eulytite (bismuth orthosilicate) / r²SCAN+rVV10 / largest acousto-optic figure of merit for longitudinal sound 2.97 10⁻¹⁵ s³/kg / largest Brillouin figure n⁷p²/ρv 128.6 10⁻⁹ m² s/kg / change of the mean refractive index with pressure 7.47 10⁻³ per GPa / largest stress-optic coefficient 3.41 per TPa
CdGe$_{2}$P$_{4}$Zn (space group I-4, tetragonal) / r²SCAN+rVV10 / largest acousto-optic figure of merit for longitudinal sound 44.21 10⁻¹⁵ s³/kg / largest Brillouin figure n⁷p²/ρv 186.2 10⁻⁹ m² s/kg / change of the mean refractive index with pressure -11.57 10⁻³ per GPa / largest stress-optic coefficient 32.2 per TPa
cubic disodium tungstate / r²SCAN / largest acousto-optic figure of merit for longitudinal sound 2.06 10⁻¹⁵ s³/kg / largest Brillouin figure n⁷p²/ρv 68.2 10⁻⁹ m² s/kg / change of the mean refractive index with pressure 6.03 10⁻³ per GPa / largest stress-optic coefficient 4.80 per TPa
CuHgISe (space group Pbam, orthorhombic) / r²SCAN+rVV10 / largest acousto-optic figure of merit for longitudinal sound 117.23 10⁻¹⁵ s³/kg / largest Brillouin figure n⁷p²/ρv 2750.5 10⁻⁹ m² s/kg / change of the mean refractive index with pressure 30.51 10⁻³ per GPa / largest stress-optic coefficient 60.4 per TPa
pyrochlore yttrium dititanate / r²SCAN+rVV10 / largest acousto-optic figure of merit for longitudinal sound 0.63 10⁻¹⁵ s³/kg / largest Brillouin figure n⁷p²/ρv 53.0 10⁻⁹ m² s/kg / change of the mean refractive index with pressure -0.58 10⁻³ per GPa / largest stress-optic coefficient 3.67 per TPa
silver pyrotungstate (Ag$_{2}$W$_{2}$O$_{7}$) (space group P-1, triclinic) / r²SCAN+rVV10 / largest acousto-optic figure of merit for longitudinal sound 61.27 10⁻¹⁵ s³/kg / largest Brillouin figure n⁷p²/ρv 1309 10⁻⁹ m² s/kg / change of the mean refractive index with pressure 22.20 10⁻³ per GPa / largest stress-optic coefficient 23.49 per TPa
AsP$_{2}$Sr$_{3}$ (space group P-62m, hexagonal) / r²SCAN+rVV10 / largest acousto-optic figure of merit for longitudinal sound 63.70 10⁻¹⁵ s³/kg / largest Brillouin figure n⁷p²/ρv 211 10⁻⁹ m² s/kg / change of the mean refractive index with pressure 10.29 10⁻³ per GPa / largest stress-optic coefficient 32.78 per TPa
orthorhombic lanthanum orthoborate / r²SCAN+rVV10 / largest acousto-optic figure of merit for longitudinal sound 1.79 10⁻¹⁵ s³/kg / largest Brillouin figure n⁷p²/ρv 85.0 10⁻⁹ m² s/kg / change of the mean refractive index with pressure 3.09 10⁻³ per GPa / largest stress-optic coefficient 5.76 per TPa
MgTe$_{8}$Zn$_{7}$ (space group F-43m, cubic) / r²SCAN+rVV10 / largest acousto-optic figure of merit for longitudinal sound 9.50 10⁻¹⁵ s³/kg / largest Brillouin figure n⁷p²/ρv 25.0 10⁻⁹ m² s/kg / change of the mean refractive index with pressure -3.10 10⁻³ per GPa / largest stress-optic coefficient 31.69 per TPa
pyroxene-type BiGaO$_{3}$ / r²SCAN+rVV10 / largest acousto-optic figure of merit for longitudinal sound 3.64 10⁻¹⁵ s³/kg / largest Brillouin figure n⁷p²/ρv 118.9 10⁻⁹ m² s/kg / change of the mean refractive index with pressure 4.35 10⁻³ per GPa / largest stress-optic coefficient 11.7 per TPa
cubic trihafnium tetranitride (space group I-43d, cubic) / r²SCAN+rVV10 / largest acousto-optic figure of merit for longitudinal sound 2.53 10⁻¹⁵ s³/kg / largest Brillouin figure n⁷p²/ρv 247 10⁻⁹ m² s/kg / change of the mean refractive index with pressure 2.62 10⁻³ per GPa / largest stress-optic coefficient 4.43 per TPa
Y6WO12 (space group R-3) / r²SCAN+rVV10 / largest acousto-optic figure of merit for longitudinal sound 0.61 10⁻¹⁵ s³/kg / largest Brillouin figure n⁷p²/ρv 54.5 10⁻⁹ m² s/kg / change of the mean refractive index with pressure 1.33 10⁻³ per GPa / largest stress-optic coefficient 5.36 per TPa
In$_{2}$Mg$_{2}$S$_{5}$ (space group P-3m1, trigonal) / r²SCAN+rVV10 / largest acousto-optic figure of merit for longitudinal sound 156.00 10⁻¹⁵ s³/kg / largest Brillouin figure n⁷p²/ρv 1625.7 10⁻⁹ m² s/kg / change of the mean refractive index with pressure 24.07 10⁻³ per GPa / largest stress-optic coefficient 42.62 per TPa
O$_{5}$SbTa (space group Cc, monoclinic) / r²SCAN+rVV10 / largest acousto-optic figure of merit for longitudinal sound 2.30 10⁻¹⁵ s³/kg / largest Brillouin figure n⁷p²/ρv 40.0 10⁻⁹ m² s/kg / change of the mean refractive index with pressure 0.10 10⁻³ per GPa / largest stress-optic coefficient 8.43 per TPa
In4AsP3 (space group P-43m) / r²SCAN+rVV10 / largest acousto-optic figure of merit for longitudinal sound 64.62 10⁻¹⁵ s³/kg / largest Brillouin figure n⁷p²/ρv 1647 10⁻⁹ m² s/kg / change of the mean refractive index with pressure -27.93 10⁻³ per GPa / largest stress-optic coefficient 22.68 per TPa
Mg$_{5}$STe$_{4}$ (space group I-4m2, tetragonal) / r²SCAN+rVV10 / largest acousto-optic figure of merit for longitudinal sound 2.01 10⁻¹⁵ s³/kg / largest Brillouin figure n⁷p²/ρv 58.8 10⁻⁹ m² s/kg / change of the mean refractive index with pressure 4.18 10⁻³ per GPa / largest stress-optic coefficient 17.9 per TPa